DFT results

VTaAs2Br2, sheet; PBE (remark: doubtful); electron work function 3.89 eV